formula	space group	theory	average volume per atom [Å^3/atom]
Ti4O5 (titanium oxide)	I4/m	r2SCAN+U	11
HfWTc2 intermetallic	Fm-3m	DFT (r2SCAN)	16